According to PBEsol, the band of the Si-O stretch of OH bonded to Si (mixed with the motion of the slab's own bonds; 3 modes per cell) at the reacting site after the step O-HfCl3* + HCOOH → O-HfCl2(O2CH)* + HCl (earlier: HfCl4 binds at O-H and loses Cl as HCl) on (101) surface of α-cristobalite SiO₂ with 4.9 Q³ silanols/nm² (1.6 nm² supercell) (remark: such values missed their lab check in r2SCAN+rVV10; another conformer than in r2SCAN+rVV10; the product may have lower forms) has a harmonic wavenumber (intensity-weighted mean) of 945 cm-1.